DFT results

At the r2SCAN+rVV10 on rev-vdW-DF2 geometries level, an ordered monolayer of the thiol C6H5F9S (R-SH → RS* + ½ H2, R = 1H,1H,2H,2H-perfluorohexyl) on clean Mo(110) (coverage 2.86 molecules nm⁻², 1 per surface cell) (remark: this kind of calculation missed its lab check; such changes were mostly too negative) shows a work function difference (coated minus uncoated) of -0.23 eV.
At the r2SCAN-D4//ωB97X-D3(BJ) level, gaseous IrMeF3⁺ (singlet, cation of: trifluoro(methyl)iridium) shows an E$_{el}$(S = 1) − E$_{el}$(S = 0) of 0.05 eV.